{"formula": "HfZn8", "sg": "I4/mmm", "xc": "HSE06 hybrid DFT", "density of states within about 0.2 eV of the Fermi level [states/eV per atom]": 0.279}
{"formula": "hafnium dodecaboride", "sg": "Fm-3m", "case": "(001) surface, 3.7 Å film", "xc": "TM", "density of states within about 0.2 eV of the Fermi level [states/eV per atom]": 0.458}
{"formula": "In6GaSn2", "sg": "C2/m", "case": "(001) surface, 10.1 Å film", "xc": "r2SCAN meta-GGA", "density of states within about 0.2 eV of the Fermi level [states/eV per atom]": 0.349}
{"formula": "CaCuIn", "sg": "P-62m", "xc": "r2SCAN-L", "density of states within about 0.2 eV of the Fermi level [states/eV per atom]": 0.547}
{"formula": "Ti2Zn5Si", "sg": "Pbam", "case": "(100) surface, 13.7 Å film", "xc": "HSE06 hybrid DFT", "density of states within about 0.2 eV of the Fermi level [states/eV per atom]": 0.389}
{"formula": "Cu8Ge", "sg": "I4/mmm", "case": "(110) surface, 10.7 Å film", "xc": "r2SCAN meta-GGA", "density of states within about 0.2 eV of the Fermi level [states/eV per atom]": 0.315}
{"formula": "MgGa", "sg": "P-6m2", "case": "(11-20) surface, 6.3 Å film", "xc": "vdW-DF2", "remark": "doubtful", "density of states within about 0.2 eV of the Fermi level [states/eV per atom]": 0.417}
{"formula": "L21 Cu2InSm", "case": "(110) surface, 4.7 Å film", "xc": "PBEsol+SOC", "remark": "not the ground state", "density of states within about 0.2 eV of the Fermi level [states/eV per atom]": 2.836}
{"formula": "CN2Ti6", "sg": "P42/mnm", "case": "(001) surface, 4.6 Å film", "xc": "r2SCAN meta-GGA", "density of states within about 0.2 eV of the Fermi level [states/eV per atom]": 1.058}
{"formula": "AlTi4", "sg": "Imma", "case": "(100) surface, 6.6 Å film", "xc": "rev-vdW-DF2", "density of states within about 0.2 eV of the Fermi level [states/eV per atom]": 1.648}
{"formula": "CoPt8", "sg": "I4/mmm", "case": "(100) surface, 8.2 Å film", "xc": "HSE06 hybrid DFT", "density of states within about 0.2 eV of the Fermi level [states/eV per atom]": 0.576, "spin polarisation near the Fermi level [%]": -20.82, "largest spin moment on one atom [μB]": 2.518}
{"formula": "CaGa2Pt2", "sg": "I4/mmm", "case": "(100) surface, 4.1 Å film", "xc": "r2SCAN+rVV10", "remark": "doubtful", "density of states within about 0.2 eV of the Fermi level [states/eV per atom]": 0.571}
{"formula": "manganese(II) nitride", "sg": "R-3c", "case": "(0001) surface, 9.1 Å film", "xc": "r2SCAN+rVV10", "density of states within about 0.2 eV of the Fermi level [states/eV per atom]": 0.519, "spin polarisation near the Fermi level [%]": 8.01, "largest spin moment on one atom [μB]": 3.391}
{"formula": "CdO", "sg": "Fm-3m", "case": "(001) surface, 11.8 Å film", "xc": "SOGGA", "density of states within about 0.2 eV of the Fermi level [states/eV per atom]": 0.184}
{"formula": "Ta5Mo3", "sg": "C2/m", "case": "(010) surface, 8.0 Å film", "xc": "HISS", "density of states within about 0.2 eV of the Fermi level [states/eV per atom]": 0.576}
{"formula": "Ga2IrSc", "sg": "P21/m", "case": "(001) surface, 14.4 Å film", "xc": "DFT (PBEsol)", "density of states within about 0.2 eV of the Fermi level [states/eV per atom]": 0.586}